Simulation summary

formula, case, method, theoretical Eg [eV]
3R-Lu2CCl2, "ε_[1-100] = -2%, uniaxial", LDA (VWN), 0.65